1. GaNbO₄ (C2/m), (010) slab, GaNbO₄ termination above GaNbO₄, from the bulk band edges: HSE06 conduction band minimum below the vacuum level 3.08 eV